amorphous Si2N2O (1.7 NH2/nm², 3.4 OH/nm², 3.4 NH/nm²), reaction OH* + aniline → NHPh* + H2O, 1.18 nm² of surface per supercell
functional: HSE06-D3(BJ)//r2SCAN+rVV10
remark: r2SCAN+rVV10 missed its lab check on barriers; its edge-sharing tetrahedra may be unusually reactive; one patch of a glass that a learned potential made; the slab has a lower form
reaction barrier from the adsorbed state: 1.76 eV
ΔETS (vs. separated reactants): 0.86 eV

Ni(CO)4 adsorbed on Ni/Si-terminated NiSi(111) precovered with 2.6 Si per nm², 1.16 nm² cell
functional: rev-vdW-DF2
remark: this method missed its lab check on clean surfaces; an adsorbed state may be short-lived; it binds differently on the clean surface
coverage-induced change in adsorption energy from the clean surface (positive if weaker): 0.76 eV

CoSi (P2_13, no. 198), Ti substitutional on Co (TiCo)
functional: r2SCAN
remark: it's magnetic in only some functionals
defect relaxation volume (216-site supercell): 10.4 Å^3
minimum interatomic distance between the defect atom and Si: 2.38 Å
QTAIM charge of the Ti defect atom: 1.25 e
on-site magnetic moment of the Ti point defect, component along the net moment of the supercell: 0.56 μ_B

polar orthorhombic (Pca21) HfO2 with Be on 3.12% of the cation sites and compensating vacancies on 1.56% of the O sites, (001) film at 0% biaxial strain, one quasi-random Hf31BeO63 cell, single domain, axis 1 the long one and 3 along the polarization as counted from fluorite
functional: PBEsol
remark: not checked against measurements
elastic tensor component C11: 360 GPa
elastic tensor component C22: 371 GPa
elastic tensor component C33: 360 GPa
elastic tensor component C23: 119 GPa
elastic tensor component C13: 112 GPa
elastic tensor component C12: 143 GPa

Mo (Im-3m, no. 229), unsupported 0.63-nm-thick nanosheet with (100) faces, made, conduction along [011] at 300 K, 4 atomic planes thick
functional: RPBE on rescaled r2SCAN geometries
remark: not checked against measurements; functionals differ widely on its moments
G_ball/W: 9.82 G₀/nm
area-specific ballistic conductance G_bal/A: 1.20 ×10¹⁵ S/m²
conductance per unit cross section relative to bulk in the ballistic limit: 1.03
bulk-normalized conductivity (CRTA, same τ as bulk): 0.524

amorphous Ga-Zn oxide (Ga:Zn = 2:1), O atom (neighbours Ga at 1.82 Å (which has 4 O), Ga at 1.84 Å (3 O), Zn at 2.03 Å (4 O); 3.14 Å from the defect) at an O vacancy holding one H (charge 0; as H on metal; the missing O was bonded to 3 Ga; nearest metals Ga at 1.6 Å, Ga at 1.9 Å, Ga at 2.1 Å, Ga at 3.6 Å and Ga at 3.6 Å)
functional: r2SCAN
remark: not checked against measurements; a learned potential made the glass; this form is never the stable one in HSE06
Fermi contact coupling A_iso of ¹⁷O: -29.0 MHz
smallest-magnitude principal component of the oxygen-17 hyperfine interaction: -19.1 MHz
¹⁷O hyperfine principal value (intermediate in magnitude): -19.5 MHz
¹⁷O HFC tensor principal value of greatest magnitude: -48.3 MHz

bare Ru(0001) substrate, ordered monolayer of the phosphonic acid C4H11O3P (R-PO(OH)2 → RPO3H* + ½ H2, R = butyl)
functional: rev-vdW-DF2
remark: not checked against measurements; a small difference, which magnifies errors
differential reaction energy per molecule from 3.17 to 3.97 molecules/nm² (negative = favorable): -2.3 eV
differential reaction energy per molecule from 3.97 to 4.54 molecules/nm² (negative = favorable): -2.7 eV

diamond cubic Si (Fd-3m), B on Si's site next to interstitial Mn, charge +1, spin 5/2, about C3v symmetry, nucleus: Mn with 1 B at 2.21 Å and 9 Si at 2.48 to 2.82 Å, part of the defect and with the most spin
functional: HSE06
atomic spin population (Voronoi partitioning): 4.124 electrons
net s-electron spin within the atom's projector augmented-wave sphere: 0.027 electrons
Np↑ − Np↓ in the atom's PAW sphere: 0.032 electrons
d-orbital spin population in the atom's PAW sphere: 3.956 electrons

reaction Co(CH2CHCH2)(CO)3(g) + 4 SiH2I2(g) → CoSi2(s) + 2 SiI4(g) + CH3CHCH2(g) + 3 CO(g) + 7/2 H2(g)
functional: ωB97M(2) with measured sublimation enthalpies and rev-vdW-DF2's formation energy of the solid
remark: the same calculation in ωB97M-V missed its lab check
ΔH(298 K) of reaction: 1.59 eV

TiSi2 (Cmcm, no. 63)
functional: r2SCAN+rVV10 on rescaled r2SCAN geometries
ΔHf: -0.57 eV per atom
experimental value: TiSi2 (Fddd): formation enthalpy = -42.9 kcal/mol, or -0.62 eV/atom (298 K)

the reaction SiH2F2* → SiHF2* + H* on Si-terminated NiSi2(111)
functional: rev-vdW-DF2
remark: this method missed its lab check
Ea from the adsorbed reactant: 0.58 eV
transition-state energy referenced to the vapour-phase reactant: 0.36 eV

gas-phase reaction ZnF2 + H2S → ZnF(SH) + HF
functional: ωB97M(2)//PBE0-D3(BJ)
remark: not checked against measurements; the reactants first form a complex; the barrier from the reactants' complex may be much higher
one-step enthalpic barrier at 298 K, measured from the isolated reactants: -9.5 kJ/mol